According to rev-vdW-DF2//r²SCAN+rVV10, the reaction O-H* + Mo(NMe2)4 → O-Mo(NMe2)3* + HNMe2 (with further changes of bonds; Mo(NMe2)4 = tetrakis(dimethylamido)molybdenum) on amorphous Ta2O5 with 4.7 OH per nm² (1.27 nm² cell) (remark: not checked against measurements; one patch of a glass that a learned potential made; other bonds change too; the path was followed in a higher electronic state; the slab has a lower form) has a final-state energy with products adsorbed, relative to reactants at infinite separation of -2.83 eV and a ΔE_des (gaseous product) of 0.81 eV.

At the r2SCAN meta-GGA level, an O atom (neighbours Zn at 1.90 Å (which has 4 O), Zn at 1.90 Å (5 O), Zn at 1.98 Å (4 O), Ga at 2.26 Å (5 O); 3.98 Å from the defect) with the most spin in its sphere at interstitial H (charge 0; as H on metal; nearest metals Zn at 1.6 Å, In at 2.2 Å, Ga at 2.5 Å, Ga at 3.1 Å and Ga at 3.2 Å) in a-InGaZnO (In:Ga:Zn = 1:3:2) (remark: a learned potential made the glass; the structure isn't a minimum in HSE06; this form is never the stable one in HSE06) shows a s contribution to the local spin moment in the PAW sphere of 0.003 electrons and a p-projected spin density integrated over the atomic PAW sphere of 0.159 electrons.

At the PBEsol on HSE06 geometries level, the complex formed by Ge incorporated on the Si sublattice and a native O interstitial in alpha-quartz SiO2 (charge -1, spin 1/2, about C1 symmetry, nucleus: Ge with 5 O at 1.76 to 1.91 Å, part of the defect, 1.91 Å from the atom with the most spin) shows a germanium-73 quadrupole coupling constant (QCC) of -17.3 MHz and a Voronoi spin population of the atom of -0.009 electrons.

According to rev-vdW-DF2, SiHOC(CH3)(CHC(CH3)(O))* → acac* + SiH* on Ir(111) (acac: acetylacetonate) (remark: this method missed its lab check) has an activation energy from the adsorbed reactant of 0.63 eV.

At the LAK on r²SCAN geometries level, an O atom (bonded to 3 In and 1 Zn; 2.88 Å from the defect) at an O vacancy holding two H (charge 0; as two H on metals; the missing O was bonded to 3 In and 1 Zn; nearest metals In at 2.1 Å, In at 2.1 Å, In at 2.1 Å, In at 3.3 Å and In at 3.8 Å) in a-InGaZnO (In:Ga:Zn = 4:1:1) (remark: such values missed their lab check; a learned potential made the glass; includes a lasting rearrangement of the glass) shows a ¹⁷O QCC (C_Q) of 4.40 MHz.

According to rev-vdW-DF2, RuB2 (space group Pmmn) (remark: has imaginary modes) has a highest phonon wavenumber, LO-TO splitting not included of 817 1/cm, an E_ZPE of 0.086 eV atom⁻¹ and a vibrational entropy S_vib(298 K), per mol f.u. of 40.8 J/(mol K).

At the r²SCAN+rVV10 level, an MFM capacitor of tetragonal (P4mm) BaTiO3 (001) with its Ir-terminated IrAl(001) top and bottom electrodes shorted (single-domain TiO2-terminated slab, 17 cation layers thick, CsCl-type IrAl constrained to the slab's in-plane lattice, abrupt contacts) (remark: not checked against measurements; the electrode is strained by up to 6.2%; carriers spilled into the film in r2SCAN+rVV10, so barriers and fields reflect a pinned band edge, not the interface) shows a zero-field polarization along the film normal for the mid-film geometry of 27.4 μC/cm2 and an electric displacement at the centre of the film of 26.6 μC/cm2.

According to rev-vdW-DF2, C2H2(ads) on C-precovered Rh(111) with an C areal density of 4.0 × 10^14 cm⁻² (slab area 1.01 × 10⁻¹⁴ cm² per cell) has a shortest adsorbate-to-substrate C–Rh bond distance of 2.00 Å, an internal C-H bond length of the adsorbate of 1.10 Å and an intramolecular C–C bond length of the adsorbed species of 1.38 Å.